Simulation summary

[DFT (PBEsol)] F on Si(111) at +2% strain: grafting energy = -0.821 eV per site
[DFT (PBEsol)] C-polar (111) surface of zinc-blende SiC with CN at two-thirds of the sites and chlorine at the rest: grafting energy = 0.959 eV per site
[DFT (PBEsol)] Ge(111) terminated with 2/3 NC and 1/3 N under +0.5% strain: grafting energy = 1.11 eV per site